DFT results

As1 Cu1 H1 O5 Pb1 in No. 62
functional: a test of r2SCAN's magnetic order (no splitting calculated)
mean AM spin splitting at the HSE06 level: 0.000 eV

H2 Mn1 Na2 O1 in No. 9
functional: a study of an altermagnet's splitting in HSE06 (with r2SCAN's k-mesh correction)
remark: from a coarse k-mesh
mean AM spin splitting at the HSE06 level: 0.108 eV

Sr2CoUO6 in P21/c
functional: a study of an altermagnet's splitting in HSE06 (with r2SCAN+U's k-mesh correction)
remark: from a coarse k-mesh
mean AM spin splitting at the HSE06 level: 0.022 eV

Li2 Mn2 O1 Se2 in No. 139
functional: a study of an altermagnet's splitting in HSE06 (with r2SCAN's k-mesh correction)
mean AM spin splitting at the HSE06 level: 0.463 eV

Br1 Cl1 Co1 in No. 31
functional: a study of an altermagnet's splitting in HSE06 (with r2SCAN+U's k-mesh correction)
remark: from a coarse k-mesh
mean AM spin splitting at the HSE06 level: 0.050 eV

CuNi(OH)2F2 in P21
functional: a study of an altermagnet's splitting in HSE06 (with r2SCAN+rVV10's k-mesh correction)
remark: from a coarse k-mesh
mean AM spin splitting at the HSE06 level: 0.039 eV

Ge1 Mg4 Mn2 O8 in No. 139
functional: a study of an altermagnet's splitting in HSE06 (with r2SCAN's k-mesh correction)
remark: from a coarse k-mesh
mean AM spin splitting at the HSE06 level: 0.099 eV

Ni1 O8 Tc2 in No. 15
functional: a test of r2SCAN's magnetic order (no splitting calculated)
mean AM spin splitting at the HSE06 level: 0.000 eV

Fe3 O12 Ru1 V2 in No. 9
functional: a test of r2SCAN+U's magnetic order (no splitting calculated)
mean AM spin splitting at the HSE06 level: 0.000 eV

iron(II) fluoride in No. 61
functional: a study of an altermagnet's splitting in HSE06 (with r2SCAN+U's k-mesh correction)
remark: from a coarse k-mesh
mean AM spin splitting at the HSE06 level: 0.004 eV

I3 Tl1 V1 in No. 194
functional: a test of r2SCAN+rVV10's magnetic order (no splitting calculated)
mean AM spin splitting at the HSE06 level: 0.000 eV

Cu2 O5 Rb1 Ta1 in No. 123
functional: a study of an altermagnet's splitting in HSE06 (with r2SCAN+rVV10's k-mesh correction)
mean AM spin splitting at the HSE06 level: 0.023 eV

F15 Fe4 Mn1 in No. 5
functional: a test of r2SCAN+U's magnetic order (no splitting calculated)
mean AM spin splitting at the HSE06 level: 0.000 eV

Cs1 Cu1 F6 Mn1 in No. 15
functional: a test of r2SCAN's magnetic order (no splitting calculated)
mean AM spin splitting at the HSE06 level: 0.000 eV

F6 Mn1 Ni1 Zn1 in No. 102
functional: a test of r2SCAN+U's magnetic order (no splitting calculated)
mean AM spin splitting at the HSE06 level: 0.000 eV

Ni2O3 in R-3c
functional: a test of r2SCAN+U's magnetic order (no splitting calculated)
mean AM spin splitting at the HSE06 level: 0.000 eV

cesium hexachloroiridate(IV) in No. 139
functional: a test of r2SCAN+rVV10's magnetic order (no splitting calculated)
mean AM spin splitting at the HSE06 level: 0.000 eV

ruthenium tetroxide in No. 15
functional: a test of r2SCAN's magnetic order (no splitting calculated)
mean AM spin splitting at the HSE06 level: 0.000 eV

Mn3 Rb2 Se4 in No. 72
functional: a test of r2SCAN+rVV10's magnetic order (no splitting calculated)
mean AM spin splitting at the HSE06 level: 0.000 eV

Al1 Ca2 Mn1 O5 in No. 46
functional: a test of r2SCAN+U's magnetic order (no splitting calculated)
mean AM spin splitting at the HSE06 level: 0.000 eV

Br3 Tl1 V1 in No. 194
functional: a test of r2SCAN+U+rVV10's magnetic order (no splitting calculated)
mean AM spin splitting at the HSE06 level: 0.000 eV

Cu1 Ni1 O5 P1 in No. 15
functional: a study of an altermagnet's splitting in HSE06 (with r2SCAN's k-mesh correction)
remark: from a coarse k-mesh
mean AM spin splitting at the HSE06 level: 0.048 eV

cesium hexafluoroosmate(IV) in No. 164
functional: a test of r2SCAN+rVV10's magnetic order (no splitting calculated)
mean AM spin splitting at the HSE06 level: 0.000 eV

CoF3 in C2221
functional: a study of an altermagnet's splitting in HSE06 (with r2SCAN+U's k-mesh correction)
mean AM spin splitting at the HSE06 level: 0.044 eV